Computed values

- α-Ga<sub>2</sub>O<sub>3</sub> (R-3c), Li interstitial, direction-averaged, defect charge +1, carrier-phonon scattering not included: HSE06 (partly with r²SCAN force constants) + T-matrix and Boltzmann transport (remark: the same calculation in r2SCAN missed its lab check on dopants that give free carriers; the defect's scattering is probably a little low) lattice thermal conductivity at 300 K (1e17 defects/cm³) 14.7 W/(m K), lattice thermal conductivity at 300 K (1e18 defects/cm³) 14.7 W/(m K), lattice thermal conductivity at 300 K (1e19 defects/cm³) 14.6 W/(m K), lattice thermal conductivity at 300 K (1e20 defects/cm³) 13.8 W/(m K), lattice thermal conductivity at 300 K (1e21 defects/cm³) 10.2 W/(m K)
- rock salt MgO, Pt substitutional on Mg, defect charge +2, carrier-phonon scattering not included: PBEsol (partly with r²SCAN force constants) + T-matrix and Boltzmann transport (remark: the same calculation in r2SCAN missed its lab check on dopants that give free carriers; the defect's scattering is probably a little low) lattice thermal conductivity at 300 K (1e17 defects/cm³) 54.2 W/(m K), lattice thermal conductivity at 300 K (1e18 defects/cm³) 53.8 W/(m K), lattice thermal conductivity at 300 K (1e19 defects/cm³) 50.6 W/(m K), lattice thermal conductivity at 300 K (1e20 defects/cm³) 35.6 W/(m K), lattice thermal conductivity at 300 K (1e21 defects/cm³) 12.8 W/(m K)
- wurtzite GaN (P6<sub>3</sub>mc), Ca substitutional on Ga, defect charge -1, conc. 1E20 cm-3, w/o free-carrier scattering, directional avg.: PBEsol (partly with r²SCAN force constants) + T-matrix and Boltzmann transport (remark: the same calculation in r2SCAN missed its lab check on dopants that give free carriers) lattice thermal conductivity at 300 K (with only the defect's mass change) 180 W/(m K)
- 4H-SiC, Nb substitutional on C, off-center Nb_C at the k site of the 4H polytype, q = +2, 1 unpaired electron, 1×10²⁰ defects cm⁻³, without phonon-carrier scattering, isotropic average: HSE06 (partly with r²SCAN force constants) + T-matrix and Boltzmann transport (remark: the same calculation in r2SCAN missed its lab check on dopants that give free carriers; the defect's scattering is probably a little low; leaves out scattering by the defect's spin or reorientation; from a small supercell, whose images affect the defect strongly) lattice thermal conductivity at 300 K (free paths limited by boundaries to 20 nm) 20.5 W/(m K), lattice thermal conductivity at 300 K (free paths limited by boundaries to 100 nm) 36.5 W/(m K), lattice thermal conductivity at 300 K (free paths limited by boundaries to 1000 nm) 58.8 W/(m K)
- wurtzite BeO (P6<sub>3</sub>mc), H substitutional on O, defect charge +1, conc. 1E20 cm-3, w/o free-carrier scattering, directional avg.: PBEsol (partly with r²SCAN force constants) + T-matrix and Boltzmann transport (remark: the same calculation in r2SCAN missed its lab check on dopants that give free carriers; the defect's scattering is probably a little low) lattice thermal conductivity at 300 K (with only the defect's force-constant change) 206 W/(m K)
- argutite (GeO<sub>2</sub>), P substitutional on Ge, defect charge +1, conc. 1E20 cm-3, w/o free-carrier scattering, directional avg.: r²SCAN + T-matrix and Boltzmann transport (remark: this method missed its lab check on dopants that give free carriers; the defect's scattering is probably a little low) lattice thermal conductivity at 300 K (free paths limited by boundaries to 20 nm) 13.8 W/(m K), lattice thermal conductivity at 300 K (free paths limited by boundaries to 100 nm) 24.6 W/(m K), lattice thermal conductivity at 300 K (free paths limited by boundaries to 1000 nm) 37.9 W/(m K)
- wurtzite AlN, B substitutional on N, 1×10²⁰ cm⁻³ defects in the +4 charge state, B displaced on relaxation into an interstitial–vacancy-like pair, without phonon–carrier scattering: PBEsol (partly with r²SCAN force constants) + T-matrix and Boltzmann transport (remark: the same calculation in r2SCAN missed its lab check on dopants that give free carriers; the defect's scattering is probably a little low) lattice thermal conductivity at 300 K (perpendicular to c) 102 W/(m K), lattice thermal conductivity at 300 K (along c) 92.5 W/(m K)
- c-BP, H substitutional on P, 1 x 10^20 uncharged defects per cm³, hydrogen relaxed away from the ideal site: PBEsol (partly with r²SCAN force constants) + T-matrix and Boltzmann transport (remark: the same calculation in r2SCAN missed its lab check; from a small supercell, whose images affect the defect strongly) lattice thermal conductivity at 300 K (with only the defect's mass change) 336 W/(m K), lattice thermal conductivity at 300 K (with only the defect's force-constant change) 132 W/(m K)